DFT results

We ran r2SCAN+rVV10 on the reaction [C5H7O2]* + MoCl5 → Cl* + [C5H7O2]MoCl4* at a full inhibitor layer of acetylacetone (enol) (bound by Hacac + OH* → C5H7O2* + H2O; 3.6 per nm²), less one molecule per cell, on amorphous Al2O3 with 7.2 OH per nm² (1.11 nm² cell) (remark: an unconfirmed saddle; one patch of a glass that a learned potential made; the slab has a lower form) and found that its Bader charge of the reacting Al atom at the transition state is 2.59 e, its Bader charge of the reacting O atom at the transition state is -1.33 e, its Bader charge of the reacting Mo atom at the transition state is 2.00 e and its Bader charge of the reacting Cl atom at the transition state is -0.60 e.
We ran optB88-vdW//r2SCAN+rVV10 on tetrakis(tert-butoxo)hafnium adsorbed on a full inhibitor layer of acetic acid (bound by AcOH → C2H3O2* + ½ H2; 7.4 per nm²) on W (110), bare (1.48 nm² periodic slab model) (remark: not checked against measurements) and found that its molecular adsorption energy (negative if bound) is -1.02 eV.
When MoO2Cl2 adsorbed on a full inhibitor layer of (diethylamino)trimethylsilane (bound by SiMe3(NEt2) → C4H10N* + SiC3H9*; 1.3 per nm²), less one molecule per cell, on Mo (110), bare (A = 1.54 nm², P = 10 Pa) is calculated with transition-state theory on optB88-vdW//r2SCAN+rVV10 (remark: not checked against measurements; with estimated vibrations), the log10(θ) at adsorption-desorption equilibrium for the intact molecule, 400 °C, reactions ignored is 0.0.
When the elementary step BNB* + * → BN* + B* on Ru(0001) is calculated with rev-vdW-DF2, the N-B bond length in the transition state (breaking bond) is 2.85 Å, the imaginary frequency of the transition state (magnitude, rigid slab) is 132 cm^-1, the net Bader charge of the adsorbate at the transition state is -0.40 e and the ZPE correction to the forward barrier is -0.04 eV.
When the reaction N-H* + Ru(EtCp)(NC4H4) → N-Ru(NC4H4)* + EtCpH (Ru(EtCp)(NC4H4) = (ethylcyclopentadienyl)(pyrrolyl)ruthenium) on AlN(0001) surface terminated by NH₂ on three quarters of the top Al and by NH₃ on the remaining quarter (1.00 nm² periodic slab model) is calculated with optB88-vdW//r2SCAN+rVV10 (remark: not checked against measurements; a structure isn't fully relaxed; the polar slab has an unscreened field), the energy of the separated products relative to the separated reactants is 2.16 eV and the energy cost of desorbing the volatile by-product is 2.64 eV.
When an O vacancy near the interface of nitrided SiO2 on the polar faces of 4H-SiC (4.6 Å into the amorphous SiO2 from interface 1, the Si face, (0001), of 4H-SiC against nitrided SiO2, at a site bonded to 2 Si) is calculated with r2SCAN (remark: one site in one model; shallow levels aren't counted), the energetically favored charge state across the whole 4H-SiC bandgap is 0.00 e.
We ran ωB97M-V//ωB97X-D3(BJ) on the gas-phase dissociation NbI3 → NbI2 + I (remark: not checked against measurements) and found that its BDE at 0 K is 2.83 eV.
When a single Ir adatom at a square-microfacet (A-type) step on the Cu(111) surface is calculated with transition-state theory on r2SCAN+rVV10 (remark: this method missed its lab check on barriers; the adatom is metastable, as it's lower once it enters or rearranges the surface), the hopping rate per path along the step edge, at its foot, at 25 °C is 82 s⁻¹, the hopping rate per path along the step edge, at its foot, at 100 °C is 11000 s⁻¹, the hopping rate per path along the step edge, at its foot, at 250 °C is 2.8e+06 s⁻¹ and the hopping rate per path along the step edge, at its foot, at 400 °C is 6.1e+07 s⁻¹.
We ran rev-vdW-DF2//r2SCAN+rVV10 on the reaction CH3* + H* → CH4(g) (recombinative desorption) at the two atoms of the upper terrace's last dimer (Si-CH3 and Ge-H) on stepped Si(001)-(2×1) (rebonded SB steps, otherwise clean) (4.73 nm² simulation cell) (remark: not checked against measurements; a structure isn't fully relaxed; its electronic state is in doubt; other bonds change too; the steps were kept buckled, though a level form with spins is lower in some methods) and found that its energy needed to release the adsorbed product into the gas phase is -0.04 eV.
We ran r2SCAN on an O atom (bonded to 4 Zn; 3.33 Å from the defect) at interstitial H (charge +1; as a hydroxyl; nearest metals Zn at 2.3 Å, Zn at 2.4 Å, Zn at 2.5 Å, Zn at 2.7 Å and Zn at 3.0 Å) in amorphous Ga-Zn-O with Ga:Zn = 1:5 (remark: not checked against measurements; a learned potential made the glass; without the cell's charged background, about 0.2 eV higher per unit of positive charge; with the core hole its sign may differ) and found that its initial-state oxygen 1s core-electron binding energy minus its mean value in the film without defects is -0.06 eV and its initial-state chemical shift of the O 1s XPS binding energy from the same atom's defect-free value is 0.08 eV.
We ran LAK on r2SCAN geometries on a Zn atom (bonded to 4 O at 1.89 to 2.00 Å) in amorphous mixed oxide of indium, gallium and zinc in the atomic proportions 1:3:6 (melt-quench model no. 4, without defects) (remark: such values missed their lab check; a learned potential made the glass) and found that its ⁶⁷Zn NMR quadrupolar coupling parameter C_Q is -26.6 MHz.
We ran r2SCAN+rVV10//rev-vdW-DF2 on the reaction Al(CH3)(Cp)* → Al(CH3)* + (Cp)* on Al/Co-terminated CoAl(110) (remark: the same calculation in rev-vdW-DF2 missed its lab check; the energy of spin polarization is rev-vdW-DF2's; the slab's lower magnetic state isn't used) and found that its intrinsic activation energy of the surface step, from the adsorbed reactant is 0.62 eV.
We ran transition-state theory with Eckart tunneling on r2SCAN-D4//ωB97X-D3(BJ) on the gas-phase reaction Ru(C2H5)Cp(CO) + Si(OH)(OSiH3)3 → RuH(OSi(OSiH3)3)(C2H5)Cp(CO) (second reactant: a molecular model of a lone silanol; surface modeled: silica) (remark: not checked against measurements) and found that its log₁₀[k∞(100 °C)/(cm³ molec⁻¹ s⁻¹)] is -23.5, its log₁₀[k∞(200 °C)/(cm³ molec⁻¹ s⁻¹)] is -22.3, its log₁₀[k∞(300 °C)/(cm³ molec⁻¹ s⁻¹)] is -21.5 and its log₁₀[k∞(400 °C)/(cm³ molec⁻¹ s⁻¹)] is -20.9.
We ran ωB97X-D3(BJ) on the initial complex formed between RuCl₂(CO)₂ and NH₃ in the gas phase before the oxidative-addition step that yields RuH(NH₂)Cl₂(CO)₂ (spin-zero state) and found that its entropy relative to the separated reactants at 298 K and 1 bar is -142.7 J/(mol K) and its Hirshfeld charge of the first reactant fragment is -0.25 e.
When the gas-phase reaction Ta(nBu)Cl4 → TaHCl4 + C4H8 (C4H8: 1-butene) is calculated with ωB97M-V//PBE0-D3(BJ) (remark: not checked against measurements), the 298 K reaction enthalpy is 114.1 kJ mol⁻¹, the ΔG (298 K, 1 bar) is 63 kJ mol⁻¹, the ΔG (500 K, 1 bar) is 25 kJ mol⁻¹ and the ΔG (700 K, 1 bar) is -13 kJ mol⁻¹.
We ran RPBE on r2SCAN geometries on Au-for-Ta substitution in amorphous Ta₅₀C₂₅N₂₅ (averaged over the different sites) (remark: not checked against measurements; a learned potential made the glass) and found that its energy of substitution with Au and Ta chemical potentials taken from the bulk elements is 2.54 eV.
When an O atom (of a hydroxyl; neighbours In at 2.24 Å (which has 5 O), In at 2.33 Å (6 O), In at 2.37 Å (6 O), Zn at 2.49 Å (5 O); H at 0.972 Å; 0.97 Å from the defect) at interstitial H (charge +1; as a hydroxyl; nearest metals Zn at 2.5 Å, In at 2.7 Å, Zn at 2.7 Å, In at 2.8 Å and Zn at 2.8 Å) in amorphous mixed oxide of indium, gallium and zinc in the atomic proportions 3:1:1 is calculated with r2SCAN with half a core hole (remark: such values missed their lab check; a learned potential made the glass), the defect-induced shift of the same atom's O K-edge onset is 2.54 eV and the E_centroid(with defect) − E_centroid(without defect) for the same atom's O K-edge absorption is 1.77 eV.
When hydrogen interstitial defect in amorphous In-Ga-Zn oxide of metal composition In:Ga:Zn = 1:1:2 (realization no. 7 of the 162-atom cell, electron chemical potential at the CBM, atomic reference ½H₂) is calculated with r2SCAN (remark: a learned potential made the glass; the activation energy is too high, to judge by measurements; corrected for the glass's own relaxation), the E_f + Em (lowest formation energy, long-range migration barrier), q = +1 is 0.09 eV.
We ran ωB97M-V//ωB97X-D3(BJ) on the gas-phase dissociation TeMe(CF3)⁻ → Te(CF3)⁻ + CH3 (remark: not checked against measurements) and found that its energy of dissociation at 0 K is 0.16 eV.
When ZrCl4 adsorbed on bare Cu2O(111) (coverage 0.81 per nm², intact) is calculated with rev-vdW-DF2//r2SCAN+rVV10 (remark: not checked against measurements; partly dissociated, with a bond stretched by over 18%; the gap nearly closes, so it's sensitive to the cell and method; a bond of the surface opens), the adsorption energy, defined as E(adsorbate/surface) − E(surface) − E(free adsorbate) is -3.35 eV.
When the gas-phase dissociation AlMe2(nPr)⁺ → AlMe(nPr) + CH3⁺ is calculated with ωB97M-V//ωB97X-D3(BJ) (remark: not checked against measurements), the energy of dissociation at 0 K is 5.14 eV.
We ran TASK on r2SCAN geometries on β-phase Ga₂O₃ (C2/m) doped on Ga sites to Sn/(Sn + Ga) = 2.5 at.% (9.5×10²⁰ Sn atoms/cm³) (neutral dopants periodically arranged on sites with 6-fold oxygen coordination, undoped lattice constants from r2SCAN, SOC omitted) (remark: the same calculation in HSE06 missed its lab check) and found that its m*_opt along a (rigid-band model of the undoped host at the same electron density) is 0.456 mₑ, its rigid-band optical effective mass of the undoped host along the b axis at the same electron density is 0.433 mₑ and its rigid-band electron optical mass normal to the (001) plane of the dopant-free host at the same carrier concentration is 0.427 mₑ.
When a Cl atom (bonded to Hf of the surface; accepting an H bond from O) of reacted SiMe3Cl (split into C3H9Si (on O) and Cl (on Hf)) on hydroxylated m-HfO₂(1̄11) slab with 2.3 singly coordinated and 2.3 bridge-bonded OH groups per nm² of surface (adsorbed at an areal density of 0.76/nm²) is calculated with PBEsol ΔSCF on r2SCAN+rVV10 geometries (remark: its lab check passed, but had no case like this; other products may be lower), the Cl 2p3/2 XPS peak position on a binding-energy scale zeroed at the adsorbate-free surface's vacuum level and calibrated with one measured line is 203.25 eV.
When a free-standing (001) slab, 0.59 nm thick, of tetragonal niobium arsenide (NbAs) (I4₁md) (4-atomic-layer asymmetric slab, ordered H adsorption on the Nb-terminated top side at 8.3 × 10¹⁴ atoms/cm², 300 K, conduction along the low-conductance in-plane <100> axis) is calculated with RPBE on rescaled r2SCAN geometries (remark: not checked against measurements; functionals differ widely on its moments), the width-normalized ballistic conductance at ΔEF = -0.2 eV is 3.25 G₀/nm, the width-normalized ballistic conductance at ΔEF = -0.1 eV is 3.05 G₀/nm, the width-normalized ballistic conductance at ΔEF = +0.1 eV is 2.15 G₀/nm and the width-normalized ballistic conductance at ΔEF = +0.2 eV is 2.32 G₀/nm.
When GaAs (space group F-43m) doped with 8.1×10²⁰ cm⁻³ Cd occupying 3.7% of the Ga sublattice (periodically repeated neutral dopants, lattice constants fixed at the undoped r2SCAN values, no SOC) is calculated with r2SCAN (remark: the same calculation in HSE06 missed its lab check), the computed ΔEg on doping (host-like band edges) is -0.096 eV.
When Pca21-phase Hf₀.₅Zr₀.₅O₂ doped with 3.12% La and 3.12% Y (cation-site basis) and containing 1.56% compensating O vacancies (O-site basis) (fully relaxed, single Hf₁₅Zr₁₅LaYO₆₃ SQS) is calculated with HSE06, the average low-frequency dielectric constant at constant strain is 23.2, the ε11^S (static, a = long axis) is 20.4, the ε22^S (static) is 24.3 and the static relative permittivity εr along the polar c-axis at constant strain is 25.0.
We ran PBEsol on oxygen-deficient, yttrium-doped HfO₂ in the polar Pca21 structure (compensating vacancies on 3.12% of O sites, dopants on 12.5% of cation sites and filling adjacent cation layers one by one along the c axis) (Hf₂₈Y₄O₆₂ supercell, zero stress) (remark: not checked against measurements; a more distorted form of the stress-free polar phase is lower) and found that its unit-cell dimension a is 5.229 Å, its cell parameter b is 5.064 Å and its cell length c is 5.093 Å.
When the gas-phase reaction Hf(NMe2)3(OiPr) → Hf(NMe2)3(OH) + propene is calculated with ωB97M-V//PBE0-D3(BJ) (remark: not checked against measurements), the 298 K reaction enthalpy is 69.0 kJ mol⁻¹, the ΔG (298 K, 1 bar) is 13 kJ mol⁻¹, the ΔG (500 K, 1 bar) is -29 kJ mol⁻¹ and the ΔG (700 K, 1 bar) is -70 kJ mol⁻¹.
When the gas-phase protolysis MoH2Cp2 + CH3OH → MoH(CH3O)Cp2 + H2 is calculated with transition-state theory with Eckart tunneling on r2SCAN-D4//ωB97X-D3(BJ) (remark: the same calculation in ωB97M-V missed its lab check on rates), the log₁₀[k∞(100 °C)/(cm³ molec⁻¹ s⁻¹)] is -41.1, the log₁₀[k∞(200 °C)/(cm³ molec⁻¹ s⁻¹)] is -35.5, the log₁₀[k∞(300 °C)/(cm³ molec⁻¹ s⁻¹)] is -31.7 and the log₁₀[k∞(400 °C)/(cm³ molec⁻¹ s⁻¹)] is -29.0.
We ran rev-vdW-DF2 on TiCl₃* → TiCl₂* + Cl* on the Si/Ti-terminated C54-TiSi₂(131) surface (lattice parameters a < b < c) (remark: this method missed its lab check) and found that its intrinsic activation energy of the surface step, from the adsorbed reactant is 0.72 eV.
We ran transition-state theory on optB88-vdW//r2SCAN+rVV10 on the reaction [C4H11O3Si]* + Mo(CO)6 → [C4H11O3Si]Mo(CO)5* + CO at a full inhibitor layer of butyltrihydroxysilane (bound by Si(nBu)(OH)3 + NH2* → SiC4H11O3* + NH3; 3.4 per nm²) on a-Si₃N₄ slab terminated by NH₂ (4.3 nm⁻²) and NH (4.3 nm⁻²) (A = 1.16 nm², P = 10 Pa) (remark: not checked against measurements; from a constrained structure, not a true saddle; its edge-sharing tetrahedra may be unusually reactive; one patch of a glass that a learned potential made; the separated products may be too high; the slab has a lower form; with estimated vibrations) and found that its lg(r_net / s⁻¹) per site, competing pathways excluded, T = 150 °C is -13.5, its lg(r_net / s⁻¹) per site, competing pathways excluded, T = 250 °C is -11.0 and its lg(r_net / s⁻¹) per site, competing pathways excluded, T = 350 °C is -9.2.
We ran ωB97M-V//ωB97X-D3(BJ) on the gas-phase dissociative ionization e⁻ + nBuNH2 → CH3CH2CH2CHNH2⁺ + H + 2 e⁻ (parent molecule: butylamine) and found that its thermodynamic threshold energy at 0 K is 9.30 eV.